ordered WS$_{0.25}$Te$_{1.75}$ (P3m1) was studied in LDA, where its calculated E$_{gap}$ (HOMO-LUMO) equals 0.063 eV.

Cu$_{i}^{0}$ in vanadium trichloride (P$\bar{3}$1m) (24-atom cell) was studied in HSE06+D3(BJ), where its calculated E$_{gap}$ (HOMO-LUMO) equals 0.071 eV, its net spin magnetic moment per cell equals 13 μB and its highest spin moment of any atom equals 1.975 μB.

A neutral O vacancy (next to 1 U) in a sheet of UB2O6 (27-atom cell) was studied in HISS, where its calculated E$_{gap}$ (HOMO-LUMO) equals 2.555 eV and its highest spin moment of any atom equals 1.368 μB.

Within r2SCAN-L, Ga$_{As}^{0}$ (site 2 of 6) in In$_{3}$Ga$_{4}$PAs$_{6}$ (P1) (28-atom cell) is found to have a calculated E$_{gap}$ (HOMO-LUMO) of 0.000 eV.

Mo$_{Ta}$ in M-type yttrium orthotantalate (12.5% Mo) was studied in HISS, where its calculated E$_{gap}$ (HOMO-LUMO) equals 3.221 eV, its net spin magnetic moment per cell equals 1 μB and its highest spin moment of any atom equals 0.566 μB.

Within r²SCAN, a neutral Ga vacancy (site 2 of 3) in InGa5Sb6 (R3) (24-atom cell) is found to have a calculated E$_{gap}$ (HOMO-LUMO) of 0.000 eV.

Sr$_{2}$LuBiO$_{6}$ (C2/m) was studied in optPBE-vdW, where its calculated E$_{gap}$ (HOMO-LUMO) equals 2.001 eV.

Bi$_{Ge}$ (site 2 of 4) in SnSi$_{2}$Ge$_{3}$ (P$\bar{4}$m2) (1 in 12) was studied in LDA, where its calculated E$_{gap}$ (HOMO-LUMO) equals 0.000 eV.

W$_{Co}$ in Mn$_{2}$CoAl (F$\bar{4}$3m) (25% W) was studied in HSE06 (remark: doubtful), where its calculated E$_{gap}$ (HOMO-LUMO) equals 0.000 eV, its net spin magnetic moment per cell equals 31 μB and its highest spin moment of any atom equals 3.822 μB.

Within HSE06, In$_{Hg}$ in Mg$_{2}$Cd$_{3}$HgTe$_{6}$ (P3m1) (1 in 4) is found to have a calculated E$_{gap}$ (HOMO-LUMO) of 0.000 eV.

A neutral N-on-P antisite (site 2 of 5) in Ga5AlNP5 (Pm) (24-atom cell) was studied in PBEsol, where its calculated E$_{gap}$ (HOMO-LUMO) equals 0.095 eV.

Va$_{Se}^{0}$ (site 1 of 2) in TiSn$_{3}$S$_{4}$Se$_{4}$ (C2) (24-atom cell) was studied in HSE06, where its calculated E$_{gap}$ (HOMO-LUMO) equals 0.151 eV.

B$_{Al}^{0}$ (site 1 of 2) in InAl$_{2}$B$_{2}$As$_{5}$ (P1) (30-atom cell) was studied in PBEsol, where its calculated E$_{gap}$ (HOMO-LUMO) equals 0.185 eV.

Within r²SCAN, Va$_{Au}^{0}$ in CrAuSe$_{4}$ (P2/m) (24-atom cell) is found to have a calculated E$_{gap}$ (HOMO-LUMO) of 0.000 eV.

Within r²SCAN, S$_{C}$ (site 6 of 7) in 21R-carborundum (4.76% S) is found to have a calculated E$_{gap}$ (HOMO-LUMO) of 0.000 eV.

Ge substituting for Sb in La3SbO3 (C2/m) (16.7% Ge) was studied in HSE06, where its calculated E$_{gap}$ (HOMO-LUMO) equals 0.000 eV.

Within PBEsol+D3(BJ), Sn$_{As}$ (next to 3 Ga and 1 In) in InGa$_{3}$As$_{2}$Sb$_{2}$ (Cm) (12.5% Sn) is found to have a calculated E$_{gap}$ (HOMO-LUMO) of 0.000 eV.

Within SCAN+rVV10, wurtzite InAs (P63mc) is found to have a calculated E$_{gap}$ (HOMO-LUMO) of 0.000 eV.

H$_{O}$ (site 2 of 2) in palladous sulfate (C2/c) (1 in 32) was studied in HSE06, where its calculated E$_{gap}$ (HOMO-LUMO) equals 2.194 eV, its net spin magnetic moment per cell equals 1 μB and its highest spin moment of any atom equals 0.476 μB.

Within HSE06, As$_{S}$ (next to 2 Hg and 2 Zn) in Cd$_{2}$Hg$_{2}$ZnS$_{5}$ (I$\bar{4}$m2) (20% As) is found to have a calculated E$_{gap}$ (HOMO-LUMO) of 0.000 eV.

Within HSE06+SOC, As$_{O}$ in CsK$_{4}$CuO$_{2}$Se (P4/mmm) (1 in 8) is found to have a calculated E$_{gap}$ (HOMO-LUMO) of 1.033 eV, a net spin magnetic moment per cell of 0.999 μB, a highest spin moment of any atom of 0.267 μB and a largest single-atom μ$_{orb}$ (magnitude) of 0.225 μB.

Lu$_{Y}$ (site 2 of 2) in Y$_{3}$Sc$_{2}$Al$_{2}$N$_{7}$ (R$\bar{3}$m) (1 in 9) was studied in SOGGA, where its calculated E$_{gap}$ (HOMO-LUMO) equals 0.000 eV.

Va$_{P}^{0}$ (site 5 of 7) in Ga$_{6}$Al$_{2}$NP$_{7}$ (Pm) (32-atom cell) was studied in rMS-RPBEl, where its calculated E$_{gap}$ (HOMO-LUMO) equals 0.000 eV.

Within RS-DDH, Si$_{Ge}$ in Cs$_{2}$GeClBr$_{5}$ (I4mm) (1 in 4) is found to have a calculated E$_{gap}$ (HOMO-LUMO) of 3.073 eV.

A neutral Si vacancy (site 2 of 4) in Ge3Si4 (I-4m2) (28-atom cell) was studied in HSE06, where its calculated E$_{gap}$ (HOMO-LUMO) equals 0.000 eV.

Within HSE06, Cd$_{4}$Zn$_{4}$S$_{5}$Te$_{3}$ (P3m1) is found to have a calculated E$_{gap}$ (HOMO-LUMO) of 0.630 eV.

Within rVV10, Bi$_{Sb}$ (next to 6 Te) in GeSb$_{4}$STe$_{6}$ (P$\bar{3}$m1) (1 in 12) is found to have a calculated E$_{gap}$ (HOMO-LUMO) of 0.138 eV.

Cs$_{2}$NaCoF$_{6}$ (R$\bar{3}$m) was studied in r2SCAN0, where its calculated E$_{gap}$ (HOMO-LUMO) equals 5.274 eV and its highest spin moment of any atom equals 3.385 μB.

Fe$_{Cd}$ in hawleyite (cadmium monosulfide) (1 in 16) was studied in HSE06, where its calculated E$_{gap}$ (HOMO-LUMO) equals 1.108 eV, its net spin magnetic moment per cell equals 4 μB and its highest spin moment of any atom equals 3.551 μB.

Within r²SCAN, a neutral Sn-on-Ge antisite (site 5 of 6) in Sn5Ge6Si5 (P1) (32-atom cell) is found to have a calculated E$_{gap}$ (HOMO-LUMO) of 0.000 eV.

Within optB86b-vdW+SOC, Li$_{Mo}$ in α-molybdenum(IV) telluride (1 in 8) (remark: doubtful: the moment doesn't fit the electron count, so bands are partly filled on this k-mesh) is found to have a calculated E$_{gap}$ (HOMO-LUMO) of 0.000 eV.

Ge$_{S}$ in ε-diindium trisulfide (1 in 18) was studied in r²SCAN (remark: doubtful), where its calculated E$_{gap}$ (HOMO-LUMO) equals 0.272 eV.